DFT-HSE06 gives PdNi3 (10-10) (#166) (4.4 Å film) (remark: doubtful: it includes the strain energy of another functional's geometry) a surface energy γ of 1.66 J m⁻².